Calculated properties

tetragonal SrTiO3 (I4/mcm), Hg on Ti's site, charge -2, atom: Sr with 12 O at 2.59 to 3.02 Å, 3.3 Å from the defect by HSE06 ΔSCF on r2SCAN geometries (remark: such values missed their lab check, which had only other elements) => Sr 3d binding energy shift with respect to the pristine bulk 0.27 eV